crystal  case  theory  remark  result
amorphous Si2N2O  reaction Si-O + H2O → Si-OH + H-O of one molecule with one Si-O bond, at one 1.64 Å bond picked as typical, with the attacked Si bonded to 1 O and 3 N, and the leaving O to 2 Si at an angle of 128° to the bond, with the molecule beside it, before it reacts  r2SCAN+rVV10  a learned potential made the glass  r(Si_attacked–O_leaving) 1.63 Å; d(Si–O) between the attacked atom and the O from the molecule 3.19 Å; interatomic distance between the reacting molecule's O and the migrating H 0.97 Å; leaving O–transferred H separation 2.24 Å
organosilicate glass (SiCOH) with two methyl groups to three Si (modelled as Si27C18O45H54)  reaction Si-O + HCl → Si-Cl + H-O of one molecule with one Si-O bond, at one 1.65 Å bond picked for a low transition state, with the attacked Si bonded to 3 O and 1 C, and the leaving O to 2 Si at an angle of 127° to the bond, at the transition state  r2SCAN+rVV10  the glass is a bond-switching model  r(Si_attacked–O_leaving) 1.97 Å; d(Si–Cl) between the attacked atom and the Cl from the molecule 2.35 Å; interatomic distance between the reacting molecule's Cl and the migrating H 2.04 Å; leaving O–transferred H separation 0.99 Å
low-k organosilicate glass (SiCOH) with a 1:1 CH3:Si ratio (Si<sub>22</sub>C<sub>22</sub>O<sub>33</sub>H<sub>66</sub> supercell)  reaction Si-O + HBr → Si-Br + H-O of one molecule with one Si-O bond, at one 1.64 Å bond picked for a low transition state, with the attacked Si bonded to O at 1.61, O at 1.64, O at 1.64 and C at 1.84 Å, and the leaving O to 2 Si at an angle of 127° to the bond, in the product  r2SCAN+rVV10  the glass is a bond-switching model  r(Si_attacked–O_leaving) 3.81 Å; d(Si–Br) between the attacked atom and the Br from the molecule 2.26 Å; interatomic distance between the reacting molecule's Br and the migrating H 2.53 Å; leaving O–transferred H separation 0.97 Å
amorphous SiO_x (x = 1.5) in a supercell of composition Si<sub>44</sub>O<sub>66</sub>  reaction Si-O + H2O → Si-OH + H-O of one molecule with one Si-O bond, at one 1.63 Å bond picked as typical, with the attacked Si bonded to 4 O, and the leaving O to 2 Si at an angle of 156° to the bond, with the molecule beside it, before it reacts  r2SCAN+rVV10  the glass is a bond-switching model  r(Si_attacked–O_leaving) 1.62 Å; d(Si–O) between the attacked atom and the O from the molecule 3.25 Å; interatomic distance between the reacting molecule's O and the migrating H 0.97 Å; leaving O–transferred H separation 2.92 Å